Computed values

Task: estimate the DFT (PBE) result for a (010) slab of Cs4PdNiSb4 (space group C2/m) (7.6 Å film) (remark: doubtful: it includes the strain energy of another functional's geometry).
Answer: E_surf 0.11 J m⁻²

Task: estimate the r2SCAN meta-GGA result for a zinc-on-lithium substitution (site 1 of 2) in ordered Li0.8Na0.2F (space group I4/mmm) (1 in 20).
Answer: ΔE_sub 5.29 eV

Task: estimate the DFT (PBE) result for an oxygen-on-phosphorus substitution (next to 1 Si and 3 Zn) in ZnSiP2 (space group R3m) (1 in 14).
Answer: density of states within about 0.4 eV of the Fermi energy 0.137 states/eV per atom

Task: estimate the DFT (PBE) result for Mn2AlSb (space group P21).
Answer: magnetization M 1.05 μB per atom

Task: estimate the SevenNet-l3i5 (machine-learned potential) result for a neutral vacant antimony site in ordered InSb0.25P0.75 (space group P-43m) (32-atom cell, from the pure elements).
Answer: ΔEf 1.76 eV

Task: estimate the DFT (PBEsol) result for a (111) slab of Rh (4.4 Å film).
Answer: E_surf 2.44 J m⁻²

Q: What does HSEsol give for NbMoS4 (space group P-6m2)?
A: The computed electronic band gap is 0.00 eV.

Measurements on HfC (Fm-3m) find a shear modulus of 179 GPa (rock salt), a Young's modulus of 461 GPa (B1 NaCl, 298 K), a C11 of 500 GPa (B1 NaCl, 298 K), a C12 of 114 GPa (B1 NaCl, 298 K) and a C44 of 180 GPa (B1 NaCl, 298 K).
Q: What does DFT-LDA give for rock-salt HfC (space group Fm-3m)?
A: The density of states within about 0.4 eV of the Fermi energy is 0.145 states/eV per atom, the Hill-averaged shear modulus GH is 198.8 GPa, the Hill-averaged Young's modulus is 478.3 GPa, the C11 is 578.7 GPa, the C12 is 112.8 GPa and the C44 is 178.9 GPa.

Task: estimate the r2SCAN meta-GGA result for SrAuSi3 (space group I4mm).
Answer: density of states within about 0.4 eV of the Fermi energy 0.262 states/eV per atom

Q: What does PBE+D3(BJ) give for AuHg3SO (space group Pmm2)?
A: The ΔHf is -0.02 eV atom⁻¹.

Q: What does DFT (PBE) give for a palladium-on-cobalt substitution in HfCoNiSi2 (space group I-4m2) (1 in 5)?
A: The density of states within about 0.4 eV of the Fermi energy is 0.594 states/eV per atom, the spin polarization around the Fermi energy is -1.94 % and the maximum local spin moment is 0.425 μB.

Q: What does PET-OMAD-S+D3(BJ) (machine-learned potential) give for SnGeSb4Se8 (space group Cm)?
A: The ΔHf is -0.27 eV atom⁻¹.

Q: What does PBE+D3(BJ) give for Hf3SeS5 (space group P31m)?
A: The me* is 0.53 m_e.

Q: What does revPBE+D3(BJ) give for 2H-SnS2 (space group P-3m1)?
A: The me* is 0.33 m_e.

Q: What does DFT (PBE) give for VMnB8 (space group P2/m) (remark: doubtful)?
A: The density of states within about 0.2 eV of the Fermi energy is 0.158 states/eV per atom.

Q: What does bond-order (force field) give for ordered CdTe0.75Se0.25 (space group P-43m)?
A: The Hill-averaged shear modulus GH is 17.70 GPa, the Hill-averaged Young's modulus is 46.35 GPa, the CdTe–CdSe mixing energy (F-43m endmembers as reference) is 9.449 meV/atom, the Voigt-Reuss-Hill Poisson ratio ν_VRH is 0.309, the polycrystalline longitudinal sound velocity is 3.308 km s⁻¹ and the transverse elastic wave velocity in the polycrystal is 1.739 km s⁻¹.

Task: estimate the DFT (PBEsol) result for an indium-on-tin substitution in a sheet of HfSnSe4 (16.7% In).
Answer: density of states within about 0.4 eV of the Fermi energy 0.294 states/eV per atom

Q: What does r2SCAN+D3(BJ) give for an isolated sheet of monoclinic GaTe (space group C2/m) (1 layer)?
A: The conduction band minimum below the vacuum level is 3.68 eV.

Task: estimate the HSE06@PBE result for an isolated sheet of BiSb3Se6 (space group Cm) (1 layer).
Answer: computed electronic band gap 1.08 eV

Task: estimate the PBE0@PBE result for the (010) surface of Al2Se3 (space group Cc) (6.7 Å film).
Answer: conduction band minimum below the vacuum level 3.11 eV

Task: estimate the r2SCAN+rVV10 result for a (110) slab of thortveitite-type Cd2As2O7 (16.4 Å film) (remark: doubtful: it includes the strain energy of another functional's geometry).
Answer: E_surf 0.71 J m⁻²

Q: What does DFT (PBEsol) give for Pt3NiGe2Si2 (space group Pm)?
A: The density of states within about 0.4 eV of the Fermi energy is 0.292 states/eV per atom.

Task: estimate the DFT (PBEsol) result for a (110) slab of ordered Mg0.5Cd0.5Se (space group I-42d) (4.2 Å film).
Answer: VBM depth below vacuum 6.09 eV

Q: What does DFT (PBE) give for a (11-20) slab of 2H delafossite CuInO2 (8.4 Å film)?
A: The VBM depth below vacuum is 4.60 eV.